[GGA-PBEsol] GaAl6N7 (R3m), at 10 GPa: mean electron mass = 0.38 electron masses
[rVV10] BiGe2SbTe5 (P3m1): mean electron mass = 0.14 electron masses
[mBJ] GeTiO3 (P4mm) (remark: doubtful): mean electron mass = 1.47 electron masses
[GGA-PBEsol] TlNaH2O2 (Pm): mean electron mass = 0.59 electron masses